Compound & Functional & Remark & Ti-C distance in the transition state (breaking bond) [Å] & C-H distance in the transition state (forming bond) [Å] & Magnitude of the transition state's imaginary frequency (rigid slab) [cm-1] & Net Bader charge on the adsorbate in the transition state [e] & Zero-point correction to the forward barrier [eV] \\
\hline
reaction Ti(CH3)* + H* → Ti* + CH4* on Al-terminated Al3Ti(110) & rev-vdW-DF2 & the saddle is only one stage's, and another may be higher; DFT didn't follow the whole path & 2.12 & 1.54 & 942 & 0.24 & -0.02 \\